Simulation summary

Crystal	Symmetry	System	Method	Remark	Result
Al5As4Sb	I-4, tetragonal	-	PET-MAD-S 1.6 (machine-learned potential)	-	lowest optical phonon at the zone centre (negative if imaginary) 101.5 cm⁻¹; mean lattice thermal conductivity at 300 K 39.43 W/(m K); lattice thermal conductivity across the c axis at 300 K 39.99 W/(m K); lattice thermal conductivity along the c axis at 300 K 38.29 W/(m K); mean lattice thermal conductivity at 300 K with a single isotope of each element 39.90 W/(m K)
Mg2CdHgS3Se	Pm, monoclinic	-	HSE06	-	lowest optical phonon at the zone centre (negative if imaginary) 32.21 cm⁻¹
AlBr2	C2/m, monoclinic	cell parameters taken from GaBr2	LDA	doubtful: it relaxed to a cell whose proportions differ from the given one's by over 8%	lowest optical phonon at the zone centre (negative if imaginary) 29.03 cm⁻¹
HfRu2In	P4/mmm	-	PBEsol	-	lowest optical phonon at the zone centre (negative if imaginary) 102.6 cm⁻¹; resistivity from phonons at 300 K (in the basal plane) 13.62 μΩ cm; resistivity from phonons at 300 K (along c) 8.579 μΩ cm; electron-phonon coupling constant λ 0.217; electrons' mean free path at 300 K 11.60 nm
Cs2GeCl5Br	I4mm, tetragonal	uniaxial [110] strain of +1.6%	HSE06	-	lowest optical phonon at the zone centre (negative if imaginary) 38.00 cm⁻¹
GeP	P-3m1, trigonal	-	rVV10	-	lowest optical phonon at the zone centre (negative if imaginary) 66.41 cm⁻¹
SrCr2C2	I4/mmm, tetragonal	(001) in-plane biaxial strain of +0.5%	r2SCAN	-	lowest optical phonon at the zone centre (negative if imaginary) 74.37 cm⁻¹
SrNi2Si2	I4/mmm, tetragonal	-	PET-OMat-S (machine-learned potential)	-	lowest optical phonon at the zone centre (negative if imaginary) 116.8 cm⁻¹
Bi2WO6	Aea2, orthorhombic	at 4 GPa	PBEsol	-	lowest optical phonon at the zone centre (negative if imaginary) -90.46 cm⁻¹; mean electronic relative permittivity 6.650; long-wavelength refractive index (mean over directions) 2.579
RhSn2	I4/mcm, tetragonal	+2% equibiaxial strain in (001), other strain components zero	PBEsol	-	lowest optical phonon at the zone centre (negative if imaginary) 75.59 cm⁻¹
LaSc4	I4/mmm, tetragonal	uniaxial [001] strain of +2.4%	SevenNet-l3i5 (machine-learned potential)	-	lowest optical phonon at the zone centre (negative if imaginary) 58.23 cm⁻¹
ZrSSe	P21/m	+1.5% biaxial strain in the (100) plane	HSE06+D3	-	lowest optical phonon at the zone centre (negative if imaginary) 64.13 cm⁻¹
ScInS2	P6_3/mmc, hexagonal	(0001) in-plane biaxial strain of -1.5%	PBEsol	-	lowest optical phonon at the zone centre (negative if imaginary) 37.04 cm⁻¹
Hf2TiS5Se	Cm	+3% uniaxial strain along [100]	PET-OMAD-S+D3(BJ) (machine-learned potential)	-	lowest optical phonon at the zone centre (negative if imaginary) 57.16 cm⁻¹
Zn5Se3Te2	C2/m, monoclinic	-	PET-OMAD-S (machine-learned potential)	-	lowest optical phonon at the zone centre (negative if imaginary) 10.07 cm⁻¹
MnFeAl2	P4/mmm, tetragonal	-	MACE-MPA-0 (machine-learned potential)	-	lowest optical phonon at the zone centre (negative if imaginary) 182.6 cm⁻¹